Simulation summary

| Compound | Symmetry | Theory | Directionally averaged hole effective mass (harmonic mean) [mₑ] | Formation energy referenced to the I-42m phases of Hg$_{2}$GeTe$_{4}$ and Cd$_{2}$GeTe$_{4}$ [meV per atom] |
|---|---|---|---|---|
| CdHg$_{3}$Ge$_{2}$Te$_{8}$ | C2 | HSE06 | 0.230 | 0.503 |